orthorhombic MoNiSi (100) surface (space group Pnma), 11.9 Å slab by r2SCAN+rVV10 (remark: doubtful: it includes the strain energy of another functional's geometry) -> E_surf 3.3 J/m2